crystal, space group, system, functional, remark, surface energy σ [J/m²]
Sc4InN3, P63/mmc, (10-12) surface, DFT (r2SCAN), -, 1.66
Sc7Sb2Te2, Imm2, (130) surface, r2SCAN+rVV10, -, 1.01
Cd3 Ge1 K2 P4, Cm, (0 1 0) face, DFT (r2SCAN), -, 0.41
CrB-type HfAl, Cmcm, (041) surface, DFT (PBEsol), -, 1.99
C2 N4 Ti9, P-3c1, (01-14) face, DFT (r2SCAN), -, 2.52
Al1 Rb1 Te2, I4/mcm, (1 1 0) face, r2SCAN+rVV10, may be polar, 0.86
BaBi2O4, C2/c, (20-1) surface, DFT (r2SCAN), -, 0.30
K8LiAg7Bi8Cl40, C2, (51-2) surface, DFT (r2SCAN), perhaps lowered by a distortion, 0.14
Ba2 Cd1 Sb2, Cmc2₁, (0 1 0) face, r2SCAN+rVV10, -, 0.65
Nb2 Pd1 Te6, P-31m, (2-1-12) face, r2SCAN+rVV10, perhaps lowered by a distortion, 0.26
Ag16Ta15MoO48, P1, (1-10) surface, DFT (r2SCAN), may be polar, 1.16
In1 N1 Zr2, P6₃/mmc, (0001) face, DFT (r2SCAN), -, 1.86
Y2Cu2Zn, Immm, (013) surface, DFT (PBEsol), -, 1.25
Mo1 Tc1 Ti1, Cmcm, (0 2 1) face, r2SCAN+rVV10, -, 3.51
Sn1 Ta3, Pm-3n, (2 1 0) face, DFT (r2SCAN), -, 2.24
Ca7Cu16MgS16, P-3m1, (0001) surface, DFT (r2SCAN), -, 0.43
In31 Pt1 Se32 Te16, Cm, (1 1 0) face, r2SCAN+rVV10, may be polar, 0.46
Cu5 O4 Si1, P2₁/c, (0 0 1) face, DFT (r2SCAN), perhaps lowered by a distortion, 0.78
Rb3V5O14, P31m, (0001) surface, DFT (r2SCAN), -, 0.38
O2 Pr2 Te1, I4/mmm, (1 0 3) face, DFT (r2SCAN), -, 0.75
Bi1 Cl2 O2 Tb1, P4/nmm, (0 0 1) face, r2SCAN+rVV10, -, 0.22
Er2B4C, Immm, (102) surface, DFT (r2SCAN), -, 1.93
Cu1 Se1 Te1, P2₁3, (3 0 2) face, RPBE, perhaps lowered by a distortion, 0.04
Nb1 O6 Sb1 Ti1, P-1, "(0 0 1) face, a different cut", DFT (r2SCAN), may be polar, 1.45